Task: estimate the ωB97M-V/C-PCM//B3LYP-D4 with no outer waters result for the reaction [Zn(C₆H₅N₃)(H₂O)₅]²⁺ + C₆H₅N₃ ⇌ [Zn(C₆H₅N₃)₂(H₂O)₄]²⁺ + H₂O in aqueous solution (ligand, in any protonation state: benzotriazole) (remark: the same calculation in ωB97M-V/SMD missed its lab check).
Answer: log10 K_assoc at T = 25 °C 2.4

Q: What does PBE0-D3(BJ)/SMD//B3LYP-D4 with no outer waters give for the aqueous equilibrium [Zn(H2O)6]²⁺ + C6H15NO3 ⇌ [Zn(C6H15NO3)(H2O)2]²⁺ + 4 H2O (ligand, in any protonation state: triethanolamine) (remark: the same calculation in ωB97M-V/SMD missed its lab check; the method's mean absolute error on like measurements is 10.0 log units)?
A: The log10 K_assoc at T = 25 °C is 9.6.

Q: What does ωB97M-V/SMD//B3LYP-D4 with no outer waters give for the reaction [VO(H₂O)₅]²⁺ + NH₂OH ⇌ [VO(NH₂OH)(H₂O)₄]²⁺ + H₂O in aqueous solution (ligand, in any protonation state: hydroxylamine) (remark: this method missed its lab check; the method's mean absolute error on like measurements is 9.3 log units)?
A: The log10 K_assoc at T = 25 °C is 5.3 and the ΔG°_rxn(25 °C) is -30.2 kJ mol⁻¹.

Task: estimate the ωB97M-V/C-PCM//B3LYP-D4 with no outer waters result for the displacement of 2 H₂O from [Hg(NH₂OH)(H₂O)₅]²⁺(aq) by NH₂OH(aq) to form [Hg(NH₂OH)₂(H₂O)₃]²⁺(aq) (ligand, in any protonation state: hydroxylamine) (remark: the same calculation in ωB97M-V/SMD missed its lab check).
Answer: log10 K_assoc at T = 25 °C 6.0

Q: What does DLPNO-CCSD(T)/CBS//B3LYP-D4 plus ωB97M-V/SMD solvation with no outer waters give for the reaction [Rh(H₂O)₆]³⁺ + C₃H₄N₂ ⇌ [Rh(C₃H₄N₂)(H₂O)₅]³⁺ + H₂O in aqueous solution (ligand, in any protonation state: pyrazole) (remark: the same calculation in ωB97M-V/SMD missed its lab check; the method's mean absolute error on like measurements is 9.5 log units)?
A: The log10 K_assoc at T = 25 °C is 10.4.

Q: What does PBE0-D3(BJ)/SMD//B3LYP-D4 with no outer waters give for the reaction [Cr(C₃H₄N₂)(H₂O)₅]³⁺ + C₃H₄N₂ ⇌ [Cr(C₃H₄N₂)₂(H₂O)₄]³⁺ + H₂O in aqueous solution (ligand, in any protonation state: pyrazole) (remark: the same calculation in ωB97M-V/SMD missed its lab check; the method's mean absolute error on like measurements is 10.0 log units)?
A: The log10 K_assoc at T = 25 °C is 4.5.

Task: estimate the r2SCAN-D4/SMD//B3LYP-D4 with 12 explicit outer waters result for the binding of C₂H₄O₇P₂⁴⁻ to [Mo(H₂O)₆]³⁺ in water to give [Mo(C₂H₄O₇P₂)(H₂O)₄]⁻ and 2 H₂O (ligand, in any protonation state: 1-hydroxyethane-1,1-diphosphonate) (remark: the same calculation in ωB97M-V/SMD missed its lab check; the method's mean absolute error on like measurements is 2.9 log units).
Answer: log10 K_assoc at T = 25 °C 22.0

Q: What does r2SCAN-D4/SMD//B3LYP-D4 with 12 explicit outer waters give for the aqueous equilibrium [Cu(C2H4NO2)(H2O)4]⁺ + C2H4NO2⁻ ⇌ [Cu(C2H4NO2)2(H2O)2] + 2 H2O (ligand, in any protonation state: glycinate) (remark: the same calculation in ωB97M-V/SMD missed its lab check; the method's mean absolute error on like measurements is 2.9 log units)?
A: The log10 K_assoc at T = 25 °C is 8.4.

Task: estimate the ωB97M-V/C-PCM//B3LYP-D4 with no outer waters result for the reaction [Ir(H₂O)₆]³⁺ + C₂H₄NO₂⁻ ⇌ [Ir(C₂H₄NO₂)(H₂O)₄]²⁺ + 2 H₂O in aqueous solution (ligand, in any protonation state: glycinate) (remark: the same calculation in ωB97M-V/SMD missed its lab check).
Answer: log10 K_assoc at T = 25 °C 40.8

Task: estimate the PBE0-D3(BJ)/SMD//B3LYP-D4 with no outer waters result for the aqueous-phase ligand substitution [VO(H₂O)₅]²⁺ + C₆H₄O₂²⁻ → [VO(C₆H₄O₂)(H₂O)₃] + 2 H₂O (ligand, in any protonation state: catecholate) (remark: the same calculation in ωB97M-V/SMD missed its lab check; the method's mean absolute error on like measurements is 10.0 log units).
Answer: log10 K_assoc at T = 25 °C 40.8

Q: What does PBE0-D3(BJ)/SMD//B3LYP-D4 with no outer waters give for the aqueous equilibrium [Sn(C2H4NO2)(H2O)2]⁺ + C2H4NO2⁻ ⇌ [Sn(C2H4NO2)2] + 2 H2O (ligand, in any protonation state: glycinate) (remark: the same calculation in ωB97M-V/SMD missed its lab check; the method's mean absolute error on like measurements is 10.0 log units)?
A: The log10 K_assoc at T = 25 °C is 14.1.

Task: estimate the DLPNO-CCSD(T)/CBS//B3LYP-D4 plus ωB97M-V/SMD solvation with no outer waters result for [Rh(H₂O)₆]³⁺ + C₂H₂N₃⁻ ⇌ [Rh(C₂H₃N₃)(OH)(H₂O)₄]²⁺ + H₂O in water (ligand, in any protonation state: 1,2,4-triazole) (remark: the same calculation in ωB97M-V/SMD missed its lab check; the method's mean absolute error on like measurements is 9.5 log units).
Answer: log10 K_assoc at T = 25 °C 30.1

Task: estimate the LC-ωPBE-D3(BJ)/SMD//B3LYP-D4 with no outer waters result for the complexation reaction [Sc(C₂O₄)(H₂O)₅]⁺ + C₂O₄²⁻ → [Sc(C₂O₄)₂(H₂O)₃]⁻ + 2 H₂O in water (ligand, in any protonation state: oxalate) (remark: the same calculation in ωB97M-V/SMD missed its lab check; the method's mean absolute error on like measurements is 10.4 log units).
Answer: log10 K_assoc at T = 25 °C 16.6

Q: What does PBE0-D3(BJ)/SMD//B3LYP-D4 with no outer waters give for [Sc(H₃SiO₄)(H₂O)₅]²⁺ + H₃SiO₄⁻ = [Sc(H₃SiO₄)₂(H₂O)₄]⁺ + H₂O (aqueous) (ligand, in any protonation state: silicate) (remark: the same calculation in ωB97M-V/SMD missed its lab check; the method's mean absolute error on like measurements is 10.0 log units)?
A: The log10 K_assoc at T = 25 °C is 15.9.

Task: estimate the r2SCAN-D4/SMD//B3LYP-D4 with no outer waters result for the reaction [Bi(NH₃)₃(H₂O)₅]³⁺ + NH₃ ⇌ [Bi(NH₃)₄(H₂O)₄]³⁺ + H₂O in aqueous solution (remark: the same calculation in ωB97M-V/SMD missed its lab check; the method's mean absolute error on like measurements is 10.1 log units).
Answer: log10 K_assoc at T = 25 °C 4.0

Q: What does PBE0-D3(BJ)/SMD//B3LYP-D4 with no outer waters give for the aqueous equilibrium [Ga(H2O)6]³⁺ + C6H8N3O2⁻ ⇌ [Ga(C6H8N3O2)(H2O)3]²⁺ + 3 H2O (ligand, in any protonation state: L-histidinate) (remark: the same calculation in ωB97M-V/SMD missed its lab check; the method's mean absolute error on like measurements is 10.0 log units)?
A: The log10 K_assoc at T = 25 °C is 31.3.

Q: What does r2SCAN-D4/SMD//B3LYP-D4 with 12 explicit outer waters give for ligand substitution in water (C₂H₆O₇P₂²⁻ + [Mn(H₂O)₆]³⁺ ⇌ [Mn(C₂H₆O₇P₂)(H₂O)₄]⁺ + 2 H₂O) (ligand, in any protonation state: 1-hydroxyethane-1,1-diphosphonate) (remark: the same calculation in ωB97M-V/SMD missed its lab check; the method's mean absolute error on like measurements is 2.9 log units)?
A: The log10 K_assoc at T = 25 °C is 10.7.

Task: estimate the ωB97M-V/SMD//B3LYP-D4 with 12 explicit outer waters result for the aqueous equilibrium [Pb(C2H4NO2)(H2O)3]⁺ + C2H4NO2⁻ ⇌ [Pb(C2H4NO2)2] + 3 H2O (ligand, in any protonation state: glycinate) (remark: this method missed its lab check; the method's mean absolute error on like measurements is 2.5 log units).
Answer: log10 K_assoc at T = 25 °C 2.6 and ΔG°_rxn(25 °C) -14.7 kJ mol⁻¹

Q: What does ωB97M-V/SMD//B3LYP-D4 with no outer waters give for the reaction [Rh(NH₃)₄(H₂O)₂]³⁺ + NH₃ ⇌ [Rh(NH₃)₅(H₂O)]³⁺ + H₂O in aqueous solution (remark: this method missed its lab check; the method's mean absolute error on like measurements is 9.3 log units)?
A: The log10 K_assoc at T = 25 °C is 10.2 and the ΔG°_rxn(25 °C) is -58.2 kJ mol⁻¹.

Task: estimate the ωB97M-V/SMD//B3LYP-D4 with 12 explicit outer waters result for the aqueous equilibrium [CoI(H2O)5]⁺ + I⁻ ⇌ [CoI2(H2O)4] + H2O (remark: this method missed its lab check; the method's mean absolute error on like measurements is 2.5 log units).
Answer: log10 K_assoc at T = 25 °C -3.0 and ΔG°_rxn(25 °C) 17.2 kJ mol⁻¹

Q: What does PBE0-D3(BJ)/SMD//B3LYP-D4 with 12 explicit outer waters give for the displacement of 3 H₂O from [Cu(H₂O)₆]²⁺(aq) by C₉H₆NO⁻(aq) to form [Cu(C₉H₆NO)(H₂O)₃]⁺(aq) (ligand, in any protonation state: 8-hydroxyquinolinate) (remark: the same calculation in ωB97M-V/SMD missed its lab check; the method's mean absolute error on like measurements is 3.3 log units)?
A: The log10 K_assoc at T = 25 °C is 15.7.

Task: estimate the ωB97M-V/SMD//B3LYP-D4 with 12 explicit outer waters result for the aqueous complexation [Al(C₆H₄O₂)₂(H₂O)₂]⁻ + C₆H₄O₂²⁻ = [Al(C₆H₄O₂)₃]³⁻ + 2 H₂O (ligand, in any protonation state: catecholate) (remark: this method missed its lab check; the method's mean absolute error on like measurements is 2.5 log units).
Answer: log10 K_assoc at T = 25 °C 12.7 and ΔG°_rxn(25 °C) -72.2 kJ mol⁻¹

Task: estimate the LC-ωPBE-D3(BJ)/SMD//B3LYP-D4 with no outer waters result for the aqueous equilibrium [Co(C2H8N2)2(H2O)2]²⁺ + C2H8N2 ⇌ [Co(C2H8N2)3]²⁺ + 2 H2O (ligand, in any protonation state: ethylenediamine) (remark: the same calculation in ωB97M-V/SMD missed its lab check; the method's mean absolute error on like measurements is 10.4 log units).
Answer: log10 K_assoc at T = 25 °C 10.6

Q: What does ωB97M-V/SMD//B3LYP-D4 with 12 explicit outer waters give for the equilibrium between [Pd(H₂O)₄]²⁺ + C₁₀H₁₂N₂O₈⁴⁻ and [Pd(C₁₀H₁₂N₂O₈)]²⁻ + 4 H₂O in water (ligand, in any protonation state: ethylenediaminetetraacetate) (remark: this method missed its lab check; the method's mean absolute error on like measurements is 2.5 log units; a structure keeps a stray imaginary mode)?
A: The log10 K_assoc at T = 25 °C is 34.6 and the ΔG°_rxn(25 °C) is -197.5 kJ mol⁻¹.

Task: estimate the PBE0-D3(BJ)/SMD//B3LYP-D4 with no outer waters result for the reaction [Au(C₃H₄N₂)(H₂O)₃]³⁺ + C₃H₄N₂ ⇌ [Au(C₃H₄N₂)₂(H₂O)₂]³⁺ + H₂O in aqueous solution (ligand, in any protonation state: imidazole) (remark: the same calculation in ωB97M-V/SMD missed its lab check; the method's mean absolute error on like measurements is 10.0 log units).
Answer: log10 K_assoc at T = 25 °C 20.9

Q: What does ωB97M-V/C-PCM//B3LYP-D4 with no outer waters give for the equilibrium between [Fe(H₂O)₆]³⁺ + C₆H₆NO₆³⁻ and [Fe(C₆H₆NO₆)(H₂O)₂] + 4 H₂O in water (ligand, in any protonation state: nitrilotriacetate) (remark: the same calculation in ωB97M-V/SMD missed its lab check)?
A: The log10 K_assoc at T = 25 °C is 69.8.

Task: estimate the r2SCAN-D4/SMD//B3LYP-D4 with no outer waters result for the aqueous equilibrium [Rh(NH3)5(H2O)]³⁺ + NH3 ⇌ [Rh(NH3)6]³⁺ + H2O (remark: the same calculation in ωB97M-V/SMD missed its lab check; the method's mean absolute error on like measurements is 10.1 log units).
Answer: log10 K_assoc at T = 25 °C 9.8

Q: What does LC-ωPBE-D3(BJ)/SMD//B3LYP-D4 with no outer waters give for the aqueous equilibrium [Ga(H2O)6]³⁺ + C6H18N4 ⇌ [Ga(C6H19N4)(OH)(H2O)2]³⁺ + 3 H2O (ligand, in any protonation state: triethylenetetramine) (remark: the same calculation in ωB97M-V/SMD missed its lab check; the method's mean absolute error on like measurements is 10.4 log units)?
A: The log10 K_assoc at T = 25 °C is 40.3.

Q: What does ωB97M-V/SMD//B3LYP-D4 with 12 explicit outer waters plus a DLPNO-CCSD(T) correction found without them give for the reaction [Ir(H₂O)₆]³⁺ + C₅H₇O₂⁻ ⇌ [Ir(C₅H₇O₂)(H₂O)₄]²⁺ + 2 H₂O in aqueous solution (ligand, in any protonation state: acetylacetonate) (remark: the same calculation in ωB97M-V/SMD missed its lab check; the method's mean absolute error on like measurements is 2.3 log units)?
A: The log10 K_assoc at T = 25 °C is 16.8.

Q: What does r2SCAN-D4/SMD//B3LYP-D4 with no outer waters give for In(C₂H₃O₂)₂(H₂O)₄+ + C₂H₃O₂- = In(C₂H₃O₂)₃(H₂O)₃ + H₂O (aqueous) (ligand, in any protonation state: acetate) (remark: the same calculation in ωB97M-V/SMD missed its lab check; the method's mean absolute error on like measurements is 10.1 log units)?
A: The log10 K_assoc at T = 25 °C is 9.6.

Q: What does ωB97M-V/SMD//B3LYP-D4 with 12 explicit outer waters give for [Sc(H₂PO₄)(H₂O)₅]²⁺ + H₂PO₄⁻ = [Sc(H₂PO₄)₂(H₂O)₄]⁺ + H₂O (aqueous) (ligand, in any protonation state: phosphate) (remark: this method missed its lab check; the method's mean absolute error on like measurements is 2.5 log units)?
A: The log10 K_assoc at T = 25 °C is 3.6 and the ΔG°_rxn(25 °C) is -20.7 kJ mol⁻¹.

Task: estimate the ωB97M-V/SMD//B3LYP-D4 with 12 explicit outer waters result for the aqueous equilibrium [Ba(H2O)9]²⁺ + C3H2O4²⁻ ⇌ [Ba(C3H2O4)(H2O)6] + 3 H2O (ligand, in any protonation state: malonate) (remark: this method missed its lab check; the method's mean absolute error on like measurements is 2.5 log units).
Answer: log10 K_assoc at T = 25 °C 0.4 and ΔG°_rxn(25 °C) -2.3 kJ mol⁻¹